Calculated properties

## B₂O₃-II
SCAN results
E_form: -2.62 eV/atom
measured: B2O3 (phase not stated): formation enthalpy = -302 kcal/mol (298 K, crystalline)

## CoIrNi₂Si₄ [Pmm2]
PET-OMat-S (machine-learned potential) results
E_form: -0.47 eV/atom

## La₂PdCuO₆ [R-3]
MACE-MPA-0 (machine-learned potential) results
E_form: -2.15 eV/atom

## Ba₆MgAu [I4/mmm]
GGA-PBEsol results
E_form: -0.15 eV/atom

## Cu₂GaAlSe₄ [Aem2]
r²SCAN results
E_form: -0.63 eV/atom

## Hf₂ZrW₃N₆ [P-62m]
GGA-PBEsol results
E_form: -1.10 eV/atom

## Ni₃Ag₅ [Cmmm], magnetic ordering: ferromagnetic
r²SCAN results
remark: doubtful: it includes the strain energy of another functional's geometry
E_form: 0.28 eV/atom

## Ni₂Cu₅ [R-3m]
r²SCAN results
E_form: 0.02 eV/atom